Computed values

Zn2GaSiAs4 [I-42m] by r²SCAN → quadrupole coupling size (Ga) 1.66 MHz, highest NQR line (Ga) 0.831 MHz, field gradient Vzz (Si) -0.18 ×10²¹ V/m², field gradient's asymmetry (Si) 0.00, field gradient Vzz (As) 8.89 ×10²¹ V/m², field gradient's asymmetry (As) 0.02
Ca2GePt6 [C2/m] by r²SCAN → quadrupole coupling size (Ge) 40.7 MHz, highest NQR line (Ge) 6.76 MHz
MgSr4Zn2 [R-3m] by r²SCAN → quadrupole coupling size (Zn) 2.33 MHz, highest NQR line (Zn) 0.699 MHz
AlGa2Ge2PdSc3 [Amm2] by r²SCAN → quadrupole coupling size (Ga) 23.0 MHz, highest NQR line (Ga) 12.0 MHz, field gradient Vzz (Al) -2.06 ×10²¹ V/m², field gradient's asymmetry (Al) 0.29, quadrupole coupling size (Al) 7.30 MHz, highest NQR line (Al) 2.16 MHz
CuMn2Pt5 [I4/mmm] by r²SCAN → quadrupole coupling size (Cu) 9.22 MHz, highest NQR line (Cu) 4.61 MHz
AlCuSc2 [Amm2] by r²SCAN → quadrupole coupling size (Al) 10.6 MHz, highest NQR line (Al) 3.18 MHz
BaMg2P2 [P-3m1] by r2SCAN+rVV10 → quadrupole coupling size (Mg) 0.479 MHz, highest NQR line (Mg) 0.144 MHz, field gradient Vzz (P) -0.26 ×10²¹ V/m², field gradient's asymmetry (P) 0.00
Ba5Ga4Mg4 [I4/m] by r²SCAN → quadrupole coupling size (Ga) 13.9 MHz, highest NQR line (Ga) 7.04 MHz
InNiSe2 [Cc] by r²SCAN → quadrupole coupling size (In) 27.9 MHz, highest NQR line (In) 4.31 MHz
SrCuBi2 [I4/mmm] by r2SCAN+rVV10 → quadrupole coupling size (Cu) 0.372 MHz, highest NQR line (Cu) 0.186 MHz
Hf3InMn2 [P4/mmm] by r²SCAN → quadrupole coupling size (In) 33.0 MHz, highest NQR line (In) 5.51 MHz
Br4HRu [C2/c] by r2SCAN+rVV10 → quadrupole coupling size (H) 0.031 MHz, highest NQR line (H) 0.023 MHz